DFT results

Task: estimate the PBEsol ΔSCF on r²SCAN+rVV10 geometries result for a surface N atom (bonded to H and 2 Si, and to Hf of the adsorbate; donating an H bond to N; 2.1 Å below the adsorbate-free surface's top heavy atom) beside the adsorbed product of the step N-H* + Hf(NMe2)4 → N-Hf(NMe2)3* + HNMe2 on Si3N4 (amorphous, 4.3 NH2 + 4.3 NH per nm²) (coverage 0.86 per nm²) (remark: its lab check passed, but had no case like this; one small patch, and a learned potential made the glass; the surface is metastable, as it has a lower form; the product may have lower forms).
Answer: N 1s core ionization energy (relative to the vacuum level of the surface with no adsorbate, calibrated using one experimental peak) 402.19 eV and ΔBE(N 1s) vs. the substrate peak 1.02 eV

Q: What does PBEsol ΔSCF on r²SCAN+rVV10 geometries give for bare ZrN(100) (remark: its lab check passed, but had no case like this)?
A: The binding energy of nitrogen 1s core electrons in the bulk interior, relative to the Fermi energy and calibrated to one measured line is 397.49 eV.

Q: What does PBEsol ΔSCF on r²SCAN+rVV10 geometries give for an N atom (bonded to N and 5 Ti of the surface) of adsorbed atomic N on clean TiN(100) slab (coverage 0.86 per nm²) (remark: its lab check passed, but had no case like this; a bond of the surface opens)?
A: The N 1s binding energy (referenced to the Fermi level, calibrated to one measured line) is 398.56 eV and the ΔBE(N 1s) vs. the substrate peak is 1.12 eV.

Task: estimate the PBEsol ΔSCF on r²SCAN+rVV10 geometries result for an N atom (in C4H12N2Ti; bonded to 2 C and Ti) of the adsorbed product of the step Ti(NMe2)3* → Ti(NMe2)2* + NMe2* (earlier: Ti(NMe2)4 dissociates at its bond to NMe2) on clean Ru(0001) (coverage 0.99 per nm²) (remark: its lab check passed, but had no case like this; the product may have lower forms; the hole is probably overscreened in this small cell).
Answer: N 1s binding energy (referenced to the Fermi level, calibrated to one measured line) 397.88 eV

Q: What does PBEsol ΔSCF on r²SCAN+rVV10 geometries give for an N atom (in C8H25MoN4; bonded to H, 2 C and Mo; donating an H bond to O) of reacted Mo(NMe2)4 (turned into C8H25MoN4 (with H from the slab, on O)) on a-Al2O3 (7.2 OH/nm²) (coverage 0.90 per nm²) (remark: its lab check passed, but had no case like this; one small patch, and a learned potential made the glass; the surface is metastable, as it has a lower form; other products may be lower)?
A: The N 1s core ionization energy (relative to the vacuum level of the surface with no adsorbate, calibrated using one experimental peak) is 404.93 eV.

Q: What does HSE06 ΔSCF on r²SCAN+rVV10 geometries give for an N atom (bonded to H and 2 C; donating an H bond to O) of intact adsorbed imidazole on a-HfO2 (6.7 OH/nm²) (coverage 0.84 per nm²) (remark: its lab check passed, but had no case like this; one small patch, and a learned potential made the glass)?
A: The N 1s core ionization energy (relative to the vacuum level of the surface with no adsorbate, calibrated using one experimental peak) is 405.93 eV.

Q: What does HSE06 ΔSCF on r²SCAN+rVV10 geometries give for a surface N atom (bonded to 3 H and Al; accepting an H bond from N, donating an H bond to F, donating 2 H bonds to N; level with the adsorbate-free surface's top heavy atom) beside reacted HF (split into F (on Al) and H (on N)) on AlN(0001), with NH2 on three in four of the top Al atoms and NH3 on the rest (coverage 1.00 per nm²) (remark: its lab check passed, but had no case like this; the slab has an unscreened polarization field; the slab's own field lowers the top's lines by roughly 0.55 eV against the substrate's; other products may be lower)?
A: The N 1s core ionization energy (relative to the vacuum level of the surface with no adsorbate, calibrated using one experimental peak) is 404.12 eV and the ΔBE(N 1s) vs. the substrate peak is 3.36 eV.

Q: What does RPBE ΔSCF on r²SCAN+rVV10 geometries give for a surface N atom (bonded to 4 Ta, and to C of the adsorbate; 0.5 Å above the adsorbate-free surface's top heavy atom) beside reacted hexafluorobutadiene (split into C4F2 (on N and Ta) and 4 × F (on Ta)) on adsorbate-free cubic-phase TaN(100) with structural distortion (coverage 0.65 per nm²) (remark: its lab check passed, but had no case like this; the thin slab distorts; the surface is metastable, as it has a lower form; the slab is probably too thin, so it may be 0.4 eV off; other products may be lower)?
A: The N 1s binding energy (referenced to the Fermi level, calibrated to one measured line) is 398.41 eV and the ΔBE(N 1s) vs. the substrate peak is -0.04 eV.

Task: estimate the HSE06 ΔSCF on r²SCAN+rVV10 geometries result for an N atom (in C8H20MoN3; bonded to C and Mo; accepting an H bond from O; one of 2 alike) of the adsorbed product of the step O-Mo(NtBu)2(NMe2)* + NH3 → O-Mo(NtBu)2(NH2)* + HNMe2 (earlier: Mo(NtBu)2(NMe2)2 binds at O-H and loses NMe2 as HNMe2) on α-cristobalite SiO2(101) with 4.9 single silanols per nm² (coverage 0.61 per nm²) (remark: its lab check passed, but had no case like this; the product may have lower forms).
Answer: N 1s core ionization energy (relative to the vacuum level of the surface with no adsorbate, calibrated using one experimental peak) 403.09 eV

Q: What does r²SCAN ΔSCF give for an N atom (bonded to 1 N at 1.37 Å and 3 Ti at 2.06 to 2.08 Å; bonded to the added N; in the electrode's outer plane) at interstitial N (0.7 Å outside the electrode's outer plane) in a stack of O-enriched TiN(001)/monoclinic ZrO2(010)/TiN(001) heterostructure (O excess of 5.5 nm⁻²) (remark: atoms' shifts narrowly missed their lab check; one small model of the interface; includes a wider rearrangement of the stack)?
A: The N 1s binding energy relative to the Fermi level, calibrated to one measured line is 397.37 eV and the ΔBE of N 1s (reference: mean line inside the electrode, defect absent) is 0.19 eV.

Q: What does PBEsol ΔSCF on r²SCAN+rVV10 geometries give for an N atom (bonded to 2 C and Hf, and to Si of the surface; one of 2 alike) of intact adsorbed HfCp(NMe2)3 on bare Si(100), with buckled dimers (p(2×2)) (coverage 0.85 per nm²) (remark: its lab check passed, but had no case like this; partly dissociated, with a bond stretched by over 18%)?
A: The N 1s core ionization energy (relative to the vacuum level of the surface with no adsorbate, calibrated using one experimental peak) is 404.62 eV.

Task: estimate the HSE06 ΔSCF on r²SCAN+rVV10 geometries result for an N atom (in C2H6N; bonded to 2 C, and to Ti of the surface) of the adsorbed product of the step Hf(NMe2)4 → Hf(NMe2)3* + NMe2* on TiO2(110) (rutile, clean surface) (coverage 0.87 per nm²) (remark: its lab check passed, but had no case like this; the product may have lower forms).
Answer: N 1s core ionization energy (relative to the vacuum level of the surface with no adsorbate, calibrated using one experimental peak) 403.63 eV

Q: What does r²SCAN ΔSCF on r²SCAN+rVV10 geometries give for an N atom (in N2; bonded to N) of reacted N2O (split into N2 (on Ru) and O (on Al and Ru)) on clean RuAl(110) slab (coverage 1.00 per nm²) (remark: its lab check passed, but had no case like this; other products may be lower)?
A: The N 1s binding energy (referenced to the Fermi level, calibrated to one measured line) is 398.58 eV.

Task: estimate the r²SCAN ΔSCF on r²SCAN+rVV10 geometries result for an N atom (bonded to 2 C and Ti; one of 4 alike) of gaseous tetrakis(dimethylamido)titanium (Ti(NMe2)4) (isolated molecule).
Answer: N 1s core ionization energy (vacuum-level reference, calibrated using one measured peak) 402.84 eV, N 1s chemical shift referenced to the nitrogen atom bonded to 3 H in the free NH3 molecule -2.68 eV, initial-state part of BE(N 1s) − BE(1s of N bonded to 3 H in NH3 gas) -0.29 eV and screening contribution to the N 1s binding energy shift with respect to N bound to 3 H atoms in gaseous NH3 -2.39 eV

Q: What does PBEsol ΔSCF on r²SCAN+rVV10 geometries give for an N atom (bonded to H and 2 Si; donating an H bond to O) of intact adsorbed SiMe3(NHSiMe3) on Ir(111), with a quarter layer of O in fcc hollows (2×2) (coverage 0.98 per nm²) (remark: its lab check passed, but had no case like this)?
A: The N 1s binding energy (referenced to the Fermi level, calibrated to one measured line) is 396.90 eV.

Task: estimate the r²SCAN ΔSCF on r²SCAN+rVV10 geometries result for an N atom (bonded to 2 C and Ti) of intact adsorbed Ti(NMe2)4 on clean Si-Co-Si trilayer-terminated CoSi2(111) (coverage 0.91 per nm²) (remark: its lab check passed, but had no case like this; the hole is probably overscreened in this small cell).
Answer: N 1s binding energy (referenced to the Fermi level, calibrated to one measured line) 397.99 eV